First-principles data

When Ta2MoC2 (Immm) is calculated with DFT (r2SCAN), the magnetization M is 0.0 μB/atom.
We ran r2SCAN+rVV10 on NbBiO3 (P2_1) and found that its density ρ is 7.03 g cm⁻³, its E_compound − E_competing phases is 63 meV per atom and its cohesive energy is 5.82 eV per atom.